Simulation summary

harmonic transition-state theory on RPBE//rev-vdW-DF2 run on elementary step CH₃OH* + * → CH₃* + OH* on Ru(101̄1) finished: log₁₀ of the forward rate constant k_f (s⁻¹) at 200 °C = -2.8, log₁₀ of the forward rate constant k_f (s⁻¹) at 300 °C = -0.1, log₁₀ of the forward rate constant k_f (s⁻¹) at 400 °C = 1.8, common logarithm of the rate constant of the back reaction in s⁻¹ per site, at 300 °C and unit coverages = -8.3, common logarithm of the reaction probability per molecule striking the surface from the gas at 300 °C = -14.6